First-principles data

1. Ag5 Au5 Zn2 in C2/m, No. 12: r2SCAN ρλ along the worst axis 12.4 ×10⁻¹⁶ Ω m²
2. rruffite (Ca2Cu(AsO4)2·2H2O): r2SCAN+U Cu 3d PDOS per atom integrated over occupied states 9.2, occupied Cu 3d band center relative to the valence band maximum -2.94 eV, H 1s PDOS per atom integrated over occupied states 0.4, occupied H 1s band center relative to the valence band maximum -7.06 eV, As 4s PDOS per atom integrated over occupied states 0.5, occupied As 4s band center relative to the valence band maximum -8.07 eV